Si (Fd-3m) with C on 0.781% of the Si sites (3.9×10²⁰ cm⁻³), periodic array of neutral dopants, at the undoped r2SCAN lattice, no spin-orbit coupling by r2SCAN meta-GGA (remark: not checked against measurements) -> calculated E_C − E_V of the undoped host 0.779 eV, calculated HOMO–LUMO gap of the doped supercell over the sampled k-points 0.773 eV
ZnO (P63mc) with Al on 1.39% of the Zn sites (5.9×10²⁰ cm⁻³), periodic array of neutral dopants, at the undoped r2SCAN lattice, no spin-orbit coupling by TASK on r2SCAN geometries (remark: not checked against measurements) -> calculated E_C − E_V of the undoped host 2.066 eV
heavily carbon-doped Si3Ge (P-4m2) with 4.17% silicon-site substitution (1.5×10²¹ cm⁻³), ordered alloy, periodic array of neutral dopants, site beside 4 Si, at the undoped r2SCAN lattice, site symmetry -42m, no spin-orbit coupling by r2SCAN meta-GGA (remark: not checked against measurements) -> calculated E_C − E_V of the undoped host 0.553 eV
Ga-site-doped GaAs (F-43m) with 8.1×10²⁰ Ge atoms per cm³ (3.7% of that sublattice), periodic dopants in charge state q = 0, undoped lattice parameters from r2SCAN, w/o SOC by LAK on r2SCAN geometries (remark: not checked against measurements) -> calculated E_C − E_V of the undoped host 1.412 eV
In-site-doped InAs (F-43m) with 5.6×10²⁰ Tl atoms per cm³ (3.12% of that sublattice), periodic doping, neutral charge state, lattice vectors held at pristine r2SCAN+rVV10 values, SOC off by r2SCAN meta-GGA (remark: not checked against measurements) -> calculated E_C − E_V of the undoped host 0.128 eV, calculated HOMO–LUMO gap of the doped supercell over the sampled k-points 0.076 eV
In-doped 4H-SiC (P6₃mc, 1.0×10²¹ cm⁻³, 2.08% of C sites substituted), r2SCAN cell dimensions of the dopant-free crystal, periodic neutral dopants, h site 4-fold coordinated by Si, local point group 3m, spin-orbit effects excluded by HSE06 on r2SCAN geometries (remark: not checked against measurements) -> calculated E_C − E_V of the undoped host 3.136 eV
ZnO (P63mc) with Si on 2.08% of the Zn sites (8.8×10²⁰ cm⁻³), periodic array of neutral dopants, at the undoped r2SCAN lattice, no spin-orbit coupling by TASK on r2SCAN geometries (remark: not checked against measurements) -> calculated E_C − E_V of the undoped host 2.066 eV
Si-substituted GaN (P63mc, N-site dopant fraction 2.78%, dopant concentration 1.2×10²¹ cm⁻³), periodic dopants in charge state q = 0, undoped lattice parameters from r2SCAN, w/o SOC by r2SCAN meta-GGA (remark: not checked against measurements) -> calculated E_C − E_V of the undoped host 2.327 eV